We ran DFT-PBEsol on tetragonal AlRb₃F₆ (No. 139) and found that its energy of formation is -3.11 eV per atom.
When HfNbSe2Te2 (Cm) is calculated with HSE06+D3(BJ), the energy of formation is -0.94 eV per atom.
We ran DFT (LDA) on trigonal SnSi₂ (No. 156) (remark: doubtful: it includes the strain energy of another functional's geometry) and found that its energy of formation is 0.14 eV per atom.
We ran MACE-MPA-0 (machine-learned potential) on tetragonal Mn₅C₃ (No. 140) (remark: doubtful: it relaxed to a cell whose proportions differ from the given one's by over 8%) and found that its energy of formation is 0.06 eV per atom.
When cubic PdRhV₆ (No. 200) is calculated with DFT-r2SCAN, the energy of formation is -0.25 eV per atom.
When orthorhombic W₄N₃ (No. 65) is calculated with RPA@r2SCAN, the energy of formation is -0.09 eV per atom.
We ran DFT-r2SCAN on tetragonal HfScAs (No. 129) and found that its energy of formation is -0.98 eV per atom.
When IrHgSe4 (P2/m) is calculated with DFT-r2SCAN (remark: doubtful: it includes the strain energy of another functional's geometry), the energy of formation is -0.21 eV per atom.
We ran DFT-HSE06 on tetragonal Al₈Cu (No. 139) and found that its energy of formation is -0.02 eV per atom.
We ran r2SCAN+rVV10 on Pb3SnSeSTe2 (Pm) (Pm order with 20% unlike pairs) (remark: doubtful: it includes the strain energy of another functional's geometry) and found that its energy of formation is -0.53 eV per atom.
We ran PET-MAD-S 1.6 (machine-learned potential) on ZrRh (Cmmm) and found that its energy of formation is -0.82 eV per atom.
When tetragonal PtNi₂Zr₅ (No. 115) is calculated with DFT-r2SCAN, the energy of formation is -0.32 eV per atom.
When Mo2SnC (R3m) is calculated with DFT-HSE06 (remark: doubtful: it includes the strain energy of another functional's geometry), the energy of formation is 0.07 eV per atom.
We ran PET-OMat-S (machine-learned potential) on tetragonal Ti₈W (No. 139) and found that its energy of formation is 0.07 eV per atom.
We ran MACE-MPA-0 (machine-learned potential) on tetragonal GaCr₇ (No. 139) and found that its energy of formation is 0.03 eV per atom.
When CsRbCa2Sb2 (P4mm) is calculated with PET-OMat-S (machine-learned potential), the energy of formation is -0.81 eV per atom.